At the PET-MAD-S 1.6 (machine-learned potential) level, monoclinic Ca₃MgC₆ (Pm) (remark: doubtful: the cell and its end members may not have kept one structure) shows an energy of mixing from Mg2C3 and Ca2C3 in the Pnnm structure of 10.16 meV/atom.